Calculated properties

r2SCAN predicts that an O atom (bonded to 2 In, 1 Ga and 1 Zn; to 1 In, 1 Ga and 1 Zn without the defect; 3.74 Å from the defect) at interstitial H (charge -1; as a hydroxyl; nearest metals Zn at 2.4 Å, In at 2.5 Å, In at 2.5 Å, Ga at 2.7 Å and Ga at 2.7 Å) in amorphous indium gallium zinc oxide with an atomic ratio of In:Ga:Zn = 2:3:1 (remark: such values missed their lab check; a learned potential made the glass; metals trap two of the electrons, and in HSE06 such forms are almost never as stable as charge +1) has a nuclear quadrupole coupling constant C_Q of ¹⁷O of -4.25 MHz and a ηQ of 0.56.
LAK on r2SCAN geometries predicts that an O atom (bonded to 3 Ga; to 2 Ga without the defect; 3.59 Å from the defect) at an O vacancy holding one H (charge +1; as H on metal; the missing O was bonded to 2 Ga and 1 Zn; nearest metals Zn at 1.9 Å, Ga at 2.0 Å, Ga at 3.1 Å, Zn at 3.3 Å and Zn at 3.5 Å) in gallium zinc oxide (amorphous, 1 Ga per 1 Zn) (remark: such values missed their lab check; a learned potential made the glass; the sign means little, as η is near 1) has a nuclear quadrupole coupling constant C_Q of ¹⁷O of 5.16 MHz.
LAK on r2SCAN geometries gives an O atom (neighbours Ga at 1.81 Å (which has 4 O), Zn at 2.06 Å (5 O), In at 2.23 Å (6 O), In at 2.31 Å (6 O); 2.72 Å from the defect) at an O vacancy (charge +2; the missing O was bonded to 1 In, 2 Ga and 1 Zn; nearest metals Zn at 2.4 Å, Ga at 2.5 Å, In at 2.8 Å, Ga at 2.9 Å and Ga at 3.5 Å) in amorphous indium gallium zinc oxide with an atomic ratio of In:Ga:Zn = 3:2:1 (remark: such values missed their lab check; a learned potential made the glass) a nuclear quadrupole coupling constant C_Q of ¹⁷O of 2.35 MHz and a ηQ of 0.54.
HSE06 on r2SCAN geometries gives an O atom (bonded to 3 In and 1 Zn; 2.59 Å from the defect) at interstitial H (charge -1; as H on metal; nearest metals In at 1.9 Å, In at 2.0 Å, In at 2.7 Å, In at 2.9 Å and In at 3.5 Å) in amorphous indium gallium zinc oxide with an atomic ratio of In:Ga:Zn = 4:1:1 (remark: such values missed their lab check; a learned potential made the glass; usually not the lowest form at this charge) a nuclear quadrupole coupling constant C_Q of ¹⁷O of -1.85 MHz.
HSE06 on r2SCAN geometries predicts that an O atom (bonded to 2 In and 1 Ga; 3.48 Å from the defect) at interstitial H (charge -1; as a hydroxyl; nearest metals Ga at 2.4 Å, In at 2.5 Å, In at 2.6 Å, Ga at 2.9 Å and In at 3.1 Å) in amorphous indium gallium zinc oxide with an atomic ratio of In:Ga:Zn = 3:1:1 (remark: such values missed their lab check; a learned potential made the glass; it may ionize in a larger cell; metals trap two of the electrons, and in HSE06 such forms are almost never as stable as charge +1; includes a lasting rearrangement of the glass) has a nuclear quadrupole coupling constant C_Q of ¹⁷O of 5.50 MHz.
HSE06 on r2SCAN geometries predicts that an O atom (bonded to 3 Ga; 3.63 Å from the defect) at interstitial H (charge +1; as a hydroxyl; nearest metals Ga at 2.4 Å, Zn at 2.6 Å, In at 3.0 Å, Ga at 3.1 Å and Zn at 3.3 Å) in amorphous In-Ga-Zn oxide (In:Ga:Zn = 1:3:2) (remark: such values missed their lab check; a learned potential made the glass) has a nuclear quadrupole coupling constant C_Q of ¹⁷O of 6.03 MHz.
r2SCAN predicts that an O atom (bonded to 2 In and 1 Ga; 3.10 Å from the defect) at an O vacancy (charge +2; the missing O was bonded to 3 Ga; nearest metals Ga at 2.1 Å, Ga at 2.4 Å, Ga at 2.5 Å, In at 3.2 Å and Ga at 3.3 Å) in indium gallium oxide (amorphous, 1 In per 2 Ga) (remark: such values missed their lab check; a learned potential made the glass) has a nuclear quadrupole coupling constant C_Q of ¹⁷O of 5.66 MHz and a ηQ of 0.05.
r2SCAN with semicore states gives an O atom (bonded to 3 Ga and 1 Zn at 1.88 to 2.49 Å) in amorphous In-Ga-Zn oxide (In:Ga:Zn = 1:4:1) (defect-free, quenched sample 3) (remark: such values missed their lab check; a learned potential made the glass) a nuclear quadrupole coupling constant C_Q of ¹⁷O of 5.64 MHz.
LAK on r2SCAN geometries gives an O atom (bonded to 2 Ga and 1 Zn; 2.73 Å from the defect) at an O vacancy with one H 2.3 Å away (charge -1; as H on metal; the missing O was bonded to 1 In, 2 Ga and 1 Zn; the metals nearest to the vacant site are Ga at 1.6 Å, In at 1.7 Å, Ga at 2.5 Å, Zn at 2.6 Å and In at 3.7 Å) in amorphous indium gallium zinc oxide with an atomic ratio of In:Ga:Zn = 1:2:1 (remark: such values missed their lab check; a learned potential made the glass; metals trap two of the electrons, and in HSE06 such forms are almost never as stable as charge +1) a nuclear quadrupole coupling constant C_Q of ¹⁷O of 5.05 MHz.
r2SCAN gives an O atom (bonded to 2 Ga and 2 Zn; 2.79 Å from the defect) at an O vacancy holding one H (charge +1; as H on metal; the missing O was bonded to 1 Ga and 2 Zn; nearest metals Ga at 1.7 Å, Zn at 2.0 Å, Zn at 2.1 Å, Ga at 3.0 Å and Zn at 3.4 Å) in amorphous Ga-Zn oxide (Ga:Zn = 1:2) (remark: such values missed their lab check; a learned potential made the glass) a nuclear quadrupole coupling constant C_Q of ¹⁷O of 2.51 MHz and a ηQ of 0.36.
r2SCAN predicts that an O atom (of a hydroxyl; neighbours Zn at 1.89 Å (which has 4 O), Zn at 1.94 Å (4 O), Zn at 2.05 Å (4 O); H at 1.060 Å; 1.06 Å from the defect) at interstitial H (charge +1; as a hydroxyl; nearest metals Zn at 2.4 Å, Zn at 2.4 Å, Zn at 2.5 Å, Zn at 2.6 Å and In at 2.6 Å) in indium zinc oxide (amorphous, 1 In per 2 Zn) (remark: such values missed their lab check; a learned potential made the glass) has a nuclear quadrupole coupling constant C_Q of ¹⁷O of -2.44 MHz and a ηQ of 0.25.
LAK on r2SCAN geometries gives an O atom (bonded to 3 Ga at 1.82 to 1.93 Å) (the lower in coupling of 2 such) in amorphous Ga-Zn oxide (Ga:Zn = 5:1) (defect-free, quenched sample 3) (remark: such values missed their lab check; a learned potential made the glass; the sign means little, as η is near 1) a nuclear quadrupole coupling constant C_Q of ¹⁷O of 4.21 MHz.
r2SCAN gives an O atom (bonded to 4 In; 3.68 Å from the defect) at an O vacancy with one H 4.4 Å away (charge -1; as H on metal; the missing O was bonded to 2 In and 2 Zn; the metals nearest to the vacant site are In at 1.8 Å, In at 2.0 Å, Zn at 2.2 Å, Zn at 3.2 Å and In at 3.5 Å) in amorphous In-Zn oxide (In:Zn = 2:1) (remark: such values missed their lab check; a learned potential made the glass; the structure isn't a minimum in HSE06; it may ionize in a larger cell; metals trap two of the electrons, and in HSE06 such forms are almost never as stable as charge +1) a nuclear quadrupole coupling constant C_Q of ¹⁷O of 1.87 MHz and a ηQ of 0.34.
LAK on r2SCAN geometries gives an O atom (bonded to 3 In at 2.06 to 2.24 Å) in amorphous In-Ga-Zn oxide (In:Ga:Zn = 10:1:1) (defect-free, quenched sample 6) (remark: such values missed their lab check; a learned potential made the glass) a nuclear quadrupole coupling constant C_Q of ¹⁷O of -3.51 MHz.
LAK on r2SCAN geometries gives an O atom (neighbours Ga at 1.95 Å (which has 5 O), In at 2.11 Å (5 O), Ga at 2.17 Å (4 O), In at 2.26 Å (6 O); 2.43 Å from the defect) at an O vacancy with one H 2.8 Å away (charge -1; as H on metal; the missing O was bonded to 2 In and 2 Ga; the metals nearest to the vacant site are In at 1.8 Å, Ga at 1.9 Å, In at 2.2 Å, Ga at 2.5 Å and Ga at 3.6 Å) in amorphous In-Ga oxide (In:Ga = 2:1) (remark: such values missed their lab check; a learned potential made the glass; metals trap two of the electrons, and in HSE06 such forms are almost never as stable as charge +1; includes a lasting rearrangement of the glass) a nuclear quadrupole coupling constant C_Q of ¹⁷O of 2.36 MHz and a ηQ of 0.77.
HSE06 on r2SCAN geometries predicts that an O atom (bonded to 4 In; 3.51 Å from the defect) at an O vacancy with one H 4.1 Å away (charge -1; as H on metal; the missing O was bonded to 2 In and 2 Zn; the metals nearest to the vacant site are Zn at 1.6 Å, In at 1.8 Å, In at 2.5 Å, In at 3.1 Å and Zn at 3.3 Å) in amorphous In-Zn oxide (In:Zn = 1:1) (remark: such values missed their lab check; a learned potential made the glass; metals trap two of the electrons, and in HSE06 such forms are almost never as stable as charge +1) has a nuclear quadrupole coupling constant C_Q of ¹⁷O of 2.53 MHz.